Computed values

r²SCAN+rVV10 gives MgBe₄Se₅ (P2₁, monoclinic) a lattice thermal conductivity in its best direction at 300 K by the Boltzmann equation in r2SCAN of 25.86 W/(m K).